Computed values

Tl2FeBr2F2 [C2/m] | HSE06 hybrid DFT | max abs(m) in Fe atomic spheres: 3.34 μB